{"formula": "monoclinic ZrO2", "case": "Al-Ge pair (Al(Zr)–Ge(Zr))", "xc": "PBE0", "binding energy Eb (isolated defects minus complex) for (Al(Zr)–Ge(Zr)) (q = 0) from Al(Zr) (q = 0) + Ge(Zr) (q = 0) [eV]": 0.42, "binding energy Eb (isolated defects minus complex) for (Al(Zr)–Ge(Zr)) (q = -1) from Al(Zr) (q = -1) + Ge(Zr) (q = 0) [eV]": 0.29, "binding energy Eb (isolated defects minus complex) for (Al(Zr)–Ge(Zr)) (q = -3) from Al(Zr) (q = -1) + Ge(Zr) (q = -2) [eV]": 0.05}
{"formula": "Ca2VO4Cl", "sg": "Pbcm, orthorhombic", "case": "Li at the Ca position (Li(Ca)), 4d position, fractional coordinates 0.36, 0.53, 0.25", "xc": "r2SCAN with HSE06 band edges", "remark": "further charges may be stable", "(0/1-) charge transition level above the VBM [eV]": 1.55, "(0/1-) charge transition level below the CBM [eV]": 3.38}
{"formula": "La2SiO4Se", "sg": "Pbcm, orthorhombic", "case": "neutral Se vacancy (V(Se)), in the selenium-rich limit", "xc": "r²SCAN", "defect formation enthalpy ΔHf [eV]": 4.62}
{"formula": "(1 1 2)-oriented MgB2C2 surface", "sg": "Cmce, orthorhombic", "case": "outermost layer half a layer of B4C2, subsurface C, from the bulk band edges", "xc": "HSE", "electron affinity χ [eV]": 2.87}